r²SCAN gives rhombohedral MnFe2NiAl4 intermetallic (space group R-3m, no. 166) a bulk modulus of 126 GPa.